Calculated properties

| Formula | Symmetry | Functional | Result |
|---|---|---|---|
| Ti2Nb | Pmmn, orthorhombic | r²SCAN | ΔH_f 0.08 eV/atom |
| LaBi2O4Se | P4/mmm | r²SCAN | rigidity modulus 27.2 GPa; E-modulus 70.8 GPa; transverse contraction ratio 0.30; ρ_calc 7.90 g cm⁻³; inverse volume compressibility 52.5 GPa; A^U 3.4 |